Calculated properties

Within r2SCAN ΔSCF on HSE06 geometries, the mean line of the regular Ga atoms inside the GaSb in a stack of Al2O3 on Ga-terminated GaSb(001) (remark: one small model of the interface) is found to have a Ga 2p binding energy measured from the GaSb valence-band maximum minus that of gaseous GaCl3 measured from the vacuum level of -9.15 eV.